- CsKZnSn (P21/m): r2SCAN computed minimum direct band gap with spin-orbit coupling 0.31 eV
- Li2ZnI4 (Pnma): r2SCAN+rVV10 computed minimum direct band gap with spin-orbit coupling 3.42 eV
- TlICl4 (Fddd): r2SCAN+rVV10 computed minimum direct band gap with spin-orbit coupling 2.22 eV
- HfNI (Pmmn): r2SCAN+rVV10 computed minimum direct band gap with spin-orbit coupling 1.96 eV
- Ba2RhTeO6 (R-3m): r2SCAN computed minimum direct band gap with spin-orbit coupling 1.08 eV
- Ba(OH)I·4H2O (P-1): r2SCAN+rVV10 computed minimum direct band gap with spin-orbit coupling 3.94 eV
- HfLi2Cs2S4 (C2/m): r2SCAN computed minimum direct band gap with spin-orbit coupling 1.89 eV
- C10H8N8Pt (C2/c): r2SCAN+rVV10 computed minimum direct band gap with spin-orbit coupling 2.00 eV